diamond cubic Si (Fd-3m), interstitial Y, charge +2, spin 1/2, about C3v symmetry, nucleus: Si with 4 Si at 2.33 to 2.54 Å and 1 Y at 2.87 Å, 2.87 Å from the atom with the most spin, mean of 3 alike by DD-PBE0 on HSE06 geometries (remark: the isotropic part lacks core polarization) → ²⁹Si isotropic hyperfine coupling constant -4.53 MHz, silicon-29 dipolar hyperfine coupling constant (A∥ − A_iso)/2 -7.90 MHz
sinoite (Si2N2O), point defect Va_N, charge -2, spin 1/2, about C1 symmetry, nucleus: Si with 1 O at 1.68 Å, 2 N at 1.78 to 1.82 Å and 1 Si at 2.36 Å, 2.36 Å from the atom with the most spin by DD-PBE0 on HSE06 geometries (remark: the isotropic part lacks core polarization) → ²⁹Si isotropic hyperfine coupling constant -30.5 MHz, silicon-29 dipolar hyperfine coupling constant (A∥ − A_iso)/2 -9.27 MHz
beta-Si3N4, nearest-neighbor C_N–B_Si pair, charge +1, spin 1/2, on the N site with 3 Si at a mean 1.73 Å, about C1 symmetry, nucleus: Si with 3 N at 1.72 to 1.73 Å and 1 C at 1.88 Å, 1.88 Å from the atom with the most spin by PBEsol on HSE06 geometries (remark: the isotropic part lacks core polarization) → ²⁹Si isotropic hyperfine coupling constant 29.4 MHz, silicon-29 dipolar hyperfine coupling constant (A∥ − A_iso)/2 -2.16 MHz
4H-SiC, nearest-neighbor Va_C–P_Si pair, 4H polytype, charge +2, spin 1/2, on the quasi-cubic site of C and the quasi-cubic site of Si, about C3v symmetry, nucleus: Si with 4 C at 1.87 to 1.88 Å, 5.16 Å from the atom with the most spin by r²SCAN on HSE06 geometries (remark: the isotropic part lacks core polarization) → ²⁹Si isotropic hyperfine coupling constant -36.0 MHz, silicon-29 dipolar hyperfine coupling constant (A∥ − A_iso)/2 -0.48 MHz
α-quartz SiO2, nearest-neighbor Va_O–Hf_Si pair, charge -1, spin 1/2, about C1 symmetry, nucleus: Si with 4 O at 1.58 to 1.63 Å, 3.23 Å from the atom with the most spin by DD-PBE0 on HSE06 geometries (remark: a lower, rearranged state exists; the isotropic part lacks core polarization) → ²⁹Si isotropic hyperfine coupling constant -12.9 MHz, silicon-29 dipolar hyperfine coupling constant (A∥ − A_iso)/2 -0.85 MHz